- amorphous InGaZnO4, Zn atom (neighbours O at 1.96, 1.96, 2.08 and 2.20 Å; H at 1.75 Å; nearest metal Ga at 2.84 Å; 1.75 Å from the defect) at an O vacancy holding two H (charge +1; as two H on metals; the missing O was bonded to 1 Ga and 2 Zn; nearest metals Zn at 1.7 Å, Zn at 2.6 Å, Ga at 3.5 Å, Zn at 3.5 Å and Zn at 3.5 Å): LAK on r2SCAN geometries (remark: a learned potential made the glass; this form is never the stable one in HSE06) net s spin on the atom (in its PAW sphere) 0.007 electrons, net p spin on the atom (in its PAW sphere) 0.024 electrons, net d spin on the atom (in its PAW sphere) 0.042 electrons